tetragonal FeSb2O6(100) slab [P42/mnm], 9.4 Å thick film / PBEsol (remark: doubtful) / degree of spin polarisation around EF: -57.23 %